Computed values

Ca$_2$AuNi$_3$Ge$_4$ (P-4m2, #115)
functional: r2SCAN+rVV10
near-Fermi-level density of states (DOS, window half-width ≈ 0.4 eV): 0.484 states/eV per atom

MnSnSe$_4$ (C2/m, #12)
functional: DFT-r2SCAN
computed bandgap energy: 0.00 eV

MgHfZr$_6$ (P4/mmm, #123), neutral magnesium-on-zirconium antisite defect (next to 4 Hf and 8 Zr), 32-atom cell
functional: r2SCAN+D3(BJ)+SOC
near-Fermi-level density of states (DOS, window half-width ≈ 0.4 eV): 1.115 states/eV per atom

(001) Sc$_4$TiO$_4$Se$_4$ surface (C2/m, #12), 16.2 Å film
functional: HSEsol
near-Fermi-level density of states (DOS, window half-width ≈ 0.2 eV): 0.081 states/eV per atom